First-principles data

## a-SiO2 (4.1 OH/nm²), reaction O-[C4H12NSi]* + HfCp(NMe2)3 → O-Hf(C5H5)(NMe2)2* + [C4H12NSi]NMe2 (HfCp(NMe2)3 = (cyclopentadienyl)tris(dimethylamido)hafnium) at a full inhibitor layer of bis(dimethylamino)dimethylsilane (bound by SiMe2(NMe2)2 + H* → SiC4H12N* + C2H7N; 2.1 per nm²), less one molecule per cell,, 1.45 nm² slab cell, gas phase at 10 Pa
transition-state theory on HSE06-D3(BJ)//r²SCAN+rVV10 results
remark: not checked against measurements; one patch of a glass that a learned potential made; the reference layer relaxed to a lower form; the slab has a lower form; with estimated vibrations
log₁₀ of the net reaction rate per surface site (s⁻¹) at 150 °C, side reactions ignored: -19.8
log₁₀ of the net reaction rate per surface site (s⁻¹) at 250 °C, side reactions ignored: -16.6
log₁₀ of the net reaction rate per surface site (s⁻¹) at 350 °C, side reactions ignored: -14.4

## Mo (Im-3m), (112)[-1-11] shear superimposed on a constant hydrostatic tensile stress of 2 GPa, other stress components relaxed, stress and strain relative to the hydrostatic state
r²SCAN results
shortest Mo–Mo bond length at peak stress among bonds present in the unstrained crystal: 2.63 Å
maximum Mo-Mo distance at maximum stress among pairs that are neighbors at zero strain: 3.42 Å